DFT results

Within vdW-DF2, SiPh(OMe)3 adsorbed on bare TiN(100) (undissociated, 0.56 molecules/nm²) is found to have a shortest bond from adsorbate O to surface Ti of 2.42 Å. Cr(CO)6 adsorbed on bare C54-TiSi2(001) (coverage 0.64 per nm², intact) was studied in rev-vdW-DF2 (remark: the thin slab distorts; the surface is metastable, as it has a lower form), where its shortest bond from adsorbate O to surface Ti equals 1.89 Å.